Computed values

formula	method	shortest adatom–Mo bond length at the saddle point of the hop with the lowest activation energy [Å]	height h at the TS of the most favorable hop, above the top atom of the clean surface [Å]	Bader charge at the saddle point of the lowest-barrier hop [e]	Hirshfeld spin moment (absolute value) of the diffusing adatom at the top of the lowest hopping barrier [μ_B]
a single Al adatom on Mo(110) under 3% of biaxial tension	r2SCAN+rVV10	2.54	1.97	0.54	0.00